crystal & symmetry & system & method & remark & result \\
\hline
Pd$_2$Au$_7$CuSn$_6$ & No. 6 & - & r2SCAN+D3(BJ) & - & density of states within about 0.4 eV of the Fermi level 0.332 states/eV per atom \\
MgCd3Te4 & Cm & Sb substituting for Te (site 3 of 4), 1 in 24 & hybrid DFT (HSE06) & - & computed widest gap near the Fermi level 1.635 eV; computed gap between filled and empty levels 0.000 eV \\
ordered Ta$_{0.5}$Nb$_{0.5}$C & No. 160 & neutral vacancy on the niobium sublattice ($\mathrm{V_{Nb}}$), 28-atom simulation cell, with respect to the elemental phases & optB88-vdW & doubtful: it includes the strain energy of another functional's geometry & formation energy 5.8 eV \\
KCd$_2$Zn$_2$As$_3$ & No. 166 & - & HSE12 & - & computed smallest direct gap 0.765 eV; hole mass (harmonic mean over directions) 0.138 m_e \\
CsNaHgTe$_2$ & No. 119 & neutral tellurium on the mercury site ($\mathrm{Te_{Hg}}$), 45-atom simulation cell, with respect to the elemental phases & MS1 & doubtful: it includes the strain energy of another functional's geometry & formation energy 1.1 eV \\
Sc4PdCu2Ga & R-3m & neutral Cu vacancy, 32-atom cell, from the pure elements & DFT (r2SCAN) & - & formation energy 1.0 eV \\
(100)-oriented Pt$_5$In surface & No. 12 & d$_{slab}$ = 9.2 Å & HSEsol & - & density of states within about 0.2 eV of the Fermi level 0.711 states/eV per atom \\
CsRbCaH4 & Cmcm & - & DFT (PBEsol) & - & hole mass (harmonic mean over directions) 1.089 m_e; energy of mixing from Cs2CaH4 and Rb2CaH4 in the I4/mmm structure 2.705 meV/atom \\
Al$_2$B$_5$N$_7$ & No. 8 & neutral vacancy on the nitrogen sublattice ($\mathrm{V_{N}}$) (site 1 of 4), 70-atom supercell & rVV10 & - & net spin moment of the cell 1 μB; largest spin moment on one atom 0.120 μB \\
(010)-oriented CdSnO$_3$ surface & No. 11 & d$_{slab}$ = 9.8 Å & DFT-LDA & - & electron affinity 5.3 eV \\
ordered SnS$_{0.5}$SeTe$_{0.5}$ & No. 12 & neutral selenium interstitial ($\mathrm{Se_{i}}$), 24-atom simulation cell, with respect to the elemental phases & vdW-DF2 & - & formation energy -0.3 eV \\
AgIn5 & I4/mcm & Pb substituting for In (9-fold site), 1 in 20 & GAM & doubtful: it includes the strain energy of another functional's geometry & substitution energy 0.0 eV \\